DFT results

Calculations on Ca2PBr (space group R-3m, no. 166) with DFT-r2SCAN yield a ρ_calc of 2.93 g/cm³ and a decomposition energy ΔEd (compound minus competing phases) of -42 meV atom⁻¹. With anisotropic Eliashberg theory in PBEsol, we obtain for NaAcRh4 (space group F-43m, no. 216) an anisotropic Eliashberg Tc of 19.3 K. Calculations on CuZnAs (space group F-43m, no. 216) with DFT-HSE06 yield a calculated direct band gap of 0.12 eV, a ρ_calc of 6.63 g/cm³ and a decomposition energy ΔEd (compound minus competing phases) of 39 meV atom⁻¹. Calculations on Re3Os (space group P6_3/mmc, no. 194) with DFT-r2SCAN yield a ρ_calc of 21.44 g/cm³, a decomposition energy ΔEd (compound minus competing phases) of -7 meV atom⁻¹, an E_coh of 7.75 eV per atom and an electronic DOS g(EF) of 0.71 per eV per atom. Calculations on NaSm(CO3)2 (space group R-3) with DFT-r2SCAN yield an atomic volume of 12.4 Å³/atom. With DFT-r2SCAN, we obtain for Li3Pt2 (space group R-3m, no. 166) a r2SCAN electron-phonon resistivity at 300 K in the lowest-resistivity direction of 3.40 μΩ·cm, a ρ_max/ρ_min over crystal directions in r2SCAN of 7.41, a Ziman resistivity ρe-ph at T = 77 K (r²SCAN) of 0.74 μΩ·cm, a temperature coefficient of the phonon-limited resistivity at 300 K in r2SCAN of 0.374 % per K, an electron transport lifetime τtr at 300 K (Drude model, r2SCAN) of 23.9 fs and a r2SCAN plasma frequency of 6.55 eV. Calculations on GaSiTe (space group R-3m, no. 166) with r2SCAN+rVV10 yield a ρ_calc of 4.69 g/cm³, a decomposition energy ΔEd (compound minus competing phases) of 25 meV atom⁻¹ and an E_coh of 3.70 eV per atom. With r2SCAN+rVV10, we obtain for tantalum oxide trifluoride (space group Imm2, no. 44) an E_f of -3.35 eV per atom. Calculations on GeSb2O6 (space group P312, no. 149) with DFT-r2SCAN yield a largest principal effective mass of holes of 0.66 m_0, an energy separation between the highest and second-highest valence bands at the VBM k-point of 2.24 eV, a minimum energy separation to the next conduction band for states near the CBM of 1.58 eV and a minimum energy spacing between the highest and second-highest valence bands near the band edge of 2.05 eV. With r2SCAN+D4, we obtain for BiPSeS3 (space group P-1, no. 2) a lowest zone-centre optical mode frequency of 44 cm⁻¹ and a highest zone-centre vibrational frequency including the LO shift of 563 cm⁻¹. Calculations on PbBi2O3(TeO3) (space group Cmc2_1, no. 36) with DD-RSH-CAM with spin-orbit coupling yield a calculated energy gap of 3.53 eV. With DFT-r2SCAN, we obtain for KSbO2 (space group C2/c) an E_f of -1.65 eV per atom. Calculations on LuNiSi2 (space group Cmcm, no. 63) with r2SCAN, for the best-conducting or the mean polarisation yield a lowest plasmon energy (best-conducting or mean polarization) of 17.93 eV. Calculations on La3GaN (space group R-3c, no. 167) with DFT-r2SCAN yield a ρ_calc of 6.40 g/cm³, a decomposition energy ΔEd (compound minus competing phases) of -35 meV atom⁻¹, an E_coh of 4.84 eV per atom and an electronic DOS g(EF) of 0.48 per eV per atom. Calculations on TlNbS2 (space group P-6m2, no. 187) with r2SCAN+rVV10 yield a bandwidth of hyperbolic dispersion of 0.00 eV, a C* of 5, a L* value of 68, an a* (CIE 1976 L*a*b*) of -3, a color coordinate b* of -4 and a lowest plasma energy ħω_p over all polarisations of 1.94 eV. Calculations on YZrF7 (space group P21/m) with DFT-HSE06 yield a calculated energy gap of 8.35 eV. With DFT-r2SCAN, we obtain for K2TaNbO6 (space group Cm, no. 8) a total (electronic + ionic) dielectric constant of 71.2. In the lab, KTa0.50Nb0.50O3 (alloy) shows a static permittivity of 290 (at 12.5 GHz, 350 nm film on R-plane sapphire, resonant cavity). Calculations on AcB3S6 (space group R3, no. 146) with DFT (LDA) yield an absorption length at 30.4 nm (TDDFT) of 123.8 nm, an absorption length at 58.4 nm (TDDFT) of 8.2 nm, a reflectance at a wavelength of 30.4 nm from time-dependent density functional theory of 0.53 %, a reflectance at a wavelength of 58.4 nm from time-dependent density functional theory of 17.6 % and an attenuation length at λ = 30.4 nm normalized to its value at λ = 58.4 nm of 15.2. Calculations on SnGeTe2 (space group R3m, no. 160) with r2SCAN+rVV10 yield a total (electronic + ionic) dielectric constant of 160.7. With r2SCAN+rVV10, we obtain for Cs2PtH6 (space group Fm-3m, no. 225) a magnetic moment per atom of 0.00 μB/atom. With DFT-PBE, we obtain for BaSrIn4P4 (space group P-3m1, no. 164) a ρ_calc of 4.83 g/cm³, a decomposition energy ΔEd (compound minus competing phases) of 0 meV atom⁻¹ and an E_coh of 3.28 eV per atom. With r2SCAN+rVV10, we obtain for SrSbH (space group P2_1/m, no. 11) an atomic volume of 25.6 Å³/atom. With r2SCAN+rVV10, we obtain for KSn3SbTe5 (space group R3m, no. 160) a magnetic moment per atom of 0.00 μB/atom. Calculations on CaAgTeF (space group P4/nmm, no. 129) with r2SCAN+rVV10 yield a ρ_calc of 5.98 g/cm³, a decomposition energy ΔEd (compound minus competing phases) of 30 meV atom⁻¹ and an E_coh of 4.28 eV per atom. With DFT-r2SCAN, we obtain for NaNb2CS2 (space group P-3m1, no. 164) a magnetic moment per atom of 0.00 μB/atom. Calculations on caesium bromate (space group R3m, no. 160) with DFT-HSE06 yield an E_f of -0.57 eV per atom. As measured, it has a formation enthalpy of -374.5 kJ/mol (single crystal, 298 K). With r2SCAN+rVV10, we obtain for CaAs (space group P6_3/mmc, no. 194) a bandwidth of hyperbolic dispersion of 1.65 eV, a C* of 10, a L* value of 67, an a* (CIE 1976 L*a*b*) of 9, a color coordinate b* of -6 and a lowest plasma energy ħω_p over all polarisations of 1.09 eV. Calculations on Li25Lu6Ir5 (space group Pmm2, no. 25) with DFT-r2SCAN yield a magnetic moment per atom of 0.00 μB/atom. Calculations on Cs2ScInI6 (space group P-3m1, no. 164) with r2SCAN+rVV10 yield a magnetic moment per atom of 0.00 μB/atom. Calculations on RbLuF4 (space group Cmcm) with HSE06, on the structure from r2SCAN yield a high-frequency dielectric constant (HSE06) of 1.91. Calculations on mercuric molybdate (space group C2/c, no. 15) with DFT-HSE06 yield a calculated energy gap of 3.80 eV. Calculations on TaNiAs2 (space group Pnma, no. 62) with DFT-r2SCAN yield a magnetic moment per atom of 0.00 μB/atom.